Simulation summary

| Compound | Symmetry | Case | Method | Computed bandgap [eV] |
|---|---|---|---|---|
| Ca₄PCl₅ | No. 12 | - | WC | 1.88 |
| GaAl2BP4 | Pmm2 | at 1.5 GPa | HSE06 hybrid DFT | 1.64 |